Calculated properties

compound; symmetry; method; net magnetic moment [μB per atom]
HfNi6Zn; P-6m2; DFT (r2SCAN); 0.11